DFT results

r²SCAN+rVV10 predicts that tricarbonyl(trimethylenemethane)ruthenium adsorbed on a full inhibitor layer of pentanenitrile (bound by BuCN → C5H8N* + ½ H2; 2.5 per nm²), less one molecule per cell, on clean Ru(0001) (supercell area of 1.57 nm²) (remark: not checked against measurements) has an adsorption energy for molecular (undissociated) adsorption, negative if favorable of -3.35 eV.
r²SCAN+rVV10 gives Mo(CO)6 adsorbed on a full inhibitor layer of pivalic acid (bound by tBuCOOH + OH* → C5H9O2* + H2O; 2.8 per nm²), less one molecule per cell, on a-SiO₂ with an OH site density of 4.1 sites/nm² (supercell area of 1.45 nm²) (remark: not checked against measurements; one patch of a glass that a learned potential made; the slab has a lower form) an adsorption energy for molecular (undissociated) adsorption, negative if favorable of -0.66 eV.
ωB97M-V//r²SCAN+rVV10 predicts that (cyclopentadienyl)tris(dimethylamido)hafnium adsorbed on a full inhibitor layer of methanethiol (bound by MeSH + OH* → CH3S* + H2O; 3.3 per nm²), less one molecule per cell, on amorphous HfO2 with 6.7 OH per nm² (1.19 nm² cell) (remark: not checked against measurements; one patch of a glass that a learned potential made) has an adsorption energy for molecular (undissociated) adsorption, negative if favorable of -1.40 eV.
optB88-vdW//r²SCAN+rVV10 predicts that TiCl4 adsorbed on a-Al₂O₃ with an OH site density of 7.2 sites/nm² (supercell area of 1.11 nm²) (remark: not checked against measurements; one patch of a glass that a learned potential made; the slab has a lower form) has an adsorption energy for molecular (undissociated) adsorption, negative if favorable of -1.52 eV.
optB88-vdW//r²SCAN+rVV10 predicts that RuO4 adsorbed on a full inhibitor layer of CF3COOH (bound by CF3COOH → C2O2F3* + ½ H2; 5.6 per nm²), less one molecule per cell, on clean (100) surface of TiN (supercell area of 1.78 nm²) (remark: not checked against measurements) has an adsorption energy for molecular (undissociated) adsorption, negative if favorable of -3.78 eV.
optB88-vdW//r²SCAN+rVV10 predicts that MoCl5 adsorbed on amorphous Si₃N₄ film surface with NH₂ and NH site densities of 4.3 and 4.3 nm⁻², respectively (supercell area of 1.16 nm²) (remark: not checked against measurements; includes a surface proton's move; one patch of a glass that a learned potential made; the slab has a lower form) has an adsorption energy for molecular (undissociated) adsorption, negative if favorable of -2.47 eV.
r²SCAN+rVV10 gives TaCl5 adsorbed on a full inhibitor layer of butanethiol (bound by BuSH → C4H9S* + ½ H2; 6.1 per nm²), less one molecule per cell, on clean Cu(111) (supercell area of 1.48 nm²) (remark: not checked against measurements) an adsorption energy for molecular (undissociated) adsorption, negative if favorable of -0.75 eV.
rev-vdW-DF2//r²SCAN+rVV10 predicts that (cyclopentadienyl)tris(dimethylamido)hafnium adsorbed on a full inhibitor layer of 1-hexyne (bound by BuCCH → C6H9* + ½ H2; 5.4 per nm²), less one molecule per cell, on clean W(110) (supercell area of 1.48 nm²) (remark: not checked against measurements) has an adsorption energy for molecular (undissociated) adsorption, negative if favorable of -0.51 eV.